{"formula": "PdLa2As2", "sg": "P63/mmc", "xc": "rMGGAC", "density of states within about 0.2 eV of the Fermi level [states/eV per atom]": 0.198}
{"formula": "Ag2Pd2SbAs", "sg": "P4mm", "case": "on the lattice of Rh2Pd2SbAs", "xc": "DFT-PBEsol", "density of states within about 0.2 eV of the Fermi level [states/eV per atom]": 0.373}
{"formula": "Sn2SiC", "sg": "R3m", "xc": "DFT-HSE06", "remark": "doubtful", "density of states within about 0.2 eV of the Fermi level [states/eV per atom]": 0.264}
{"formula": "Cu2Ti2GeSiSb2", "sg": "P-4m2", "xc": "DFT-HSE06", "density of states within about 0.2 eV of the Fermi level [states/eV per atom]": 0.206, "shear modulus (Hill average) [GPa]": 55.04, "Young's modulus (Hill average) [GPa]": 141.0, "elastic constant C11 [GPa]": 188.5, "elastic constant C12 [GPa]": 92.40, "elastic constant C13 [GPa]": 79.74}
{"formula": "MoHf7", "sg": "P4/mmm", "case": "fixed Ta7Mo cell", "xc": "DFT-PBEsol", "density of states within about 0.2 eV of the Fermi level [states/eV per atom]": 1.246}
{"formula": "SnCuPd2", "sg": "Fm-3m", "case": "under 4 GPa pressure", "xc": "DFT-r2SCAN", "density of states within about 0.2 eV of the Fermi level [states/eV per atom]": 0.353, "mean Fermi velocity [10⁵ m/s]": 9.927}
{"formula": "Pd7Ge", "sg": "Fm-3m", "case": "(001) biaxial strain, ε = +2.4%", "xc": "optPBE-vdW", "density of states within about 0.2 eV of the Fermi level [states/eV per atom]": 1.335, "energy relative to the unstrained cell [meV/atom]": 4.144, "mean in-plane stress, positive in tension [GPa]": 1.771}
{"formula": "SbP5", "sg": "Cm", "xc": "r²SCAN+rVV10", "density of states within about 0.2 eV of the Fermi level [states/eV per atom]": 0.051}
{"formula": "ZnWSi2", "sg": "I-4m2", "xc": "DFT-r2SCAN", "density of states within about 0.2 eV of the Fermi level [states/eV per atom]": 0.563, "mean Fermi velocity [10⁵ m/s]": 4.583}
{"formula": "SnFe2U2", "sg": "P4/mbm", "xc": "DFT (LDA)", "density of states within about 0.2 eV of the Fermi level [states/eV per atom]": 0.905}
{"formula": "TiHf2Ge2", "sg": "P4/mbm", "xc": "DFT-PBEsol", "density of states within about 0.2 eV of the Fermi level [states/eV per atom]": 0.855, "shear modulus (Hill average) [GPa]": 94.35, "Young's modulus (Hill average) [GPa]": 232.8, "elastic constant C11 [GPa]": 267.1, "elastic constant C12 [GPa]": 77.26, "elastic constant C13 [GPa]": 99.56}
{"formula": "Zn6Pd2Cr", "sg": "C2/m", "xc": "vdW-DF-C09", "density of states within about 0.2 eV of the Fermi level [states/eV per atom]": 0.372, "spin polarisation near the Fermi level [%]": 16.30, "largest spin moment on one atom [μB]": 3.453}